Calculated properties

crystal  space group  case  theory  remark  result
CdCl2  P4_2/mnm  -  DFT-r2SCAN  -  structural energy difference relative to the Pnnm form 3.11 meV atom⁻¹
InPO4  P3121  -  DFT-PBEsol  -  m_e* 0.49 m0
Ti3VO6  R3  +1.5% uniaxial strain along [11-20]  DFT-PBEsol  doubtful: the average over energy may be far from the value at the Fermi level itself, and can even change the other way  spin polarisation in the vicinity of the Fermi level -41.07 %
Re2AuNaO8  I-4  -  DFT-PBEsol  -  m_e* 0.71 m0